DFT results

crystal, case, functional, remark, isotropic ⁶⁹Ga hyperfine coupling [MHz], principal ⁶⁹Ga hyperfine value (smallest in size) [MHz], principal ⁶⁹Ga hyperfine value (middle in size) [MHz], principal ⁶⁹Ga hyperfine value (largest in size) [MHz]
am-Ga2O3, "Ga atom (neighbours O at 1.87, 1.91, 1.96, 1.97 and 1.99 Å; nearest metal Ga at 2.87 Å; 6.83 Å from the defect) at an O vacancy holding two H (charge +1; as one H on metal and a hydroxyl; the missing O was bonded to 3 Ga; nearest metals Ga at 2.0 Å, Ga at 2.2 Å, Ga at 2.6 Å, Ga at 2.7 Å and Ga at 2.9 Å)", DFT-r2SCAN, not checked against measurements; a learned potential made the glass; this method's Ga and In couplings were 30 to 70% too small in two measured radicals; the isotropic part lacks core polarization; this form is never the stable one in HSE06, 88.9, 86.7, 86.8, 93.1
am-InGaZnO4, "Ga atom (neighbours O at 1.82, 1.85, 1.86 and 1.92 Å; nearest metal Zn at 2.86 Å; 4.12 Å from the defect) at an O vacancy (charge +1; the missing O was bonded to 2 In and 1 Ga; nearest metals In at 1.7 Å, Ga at 1.9 Å, In at 2.3 Å, Ga at 3.7 Å and Ga at 3.7 Å)", LAK on r2SCAN geometries, not checked against measurements; a learned potential made the glass; the isotropic part lacks core polarization; this form is never the stable one in HSE06, 56.6, 53.5, 53.8, 62.6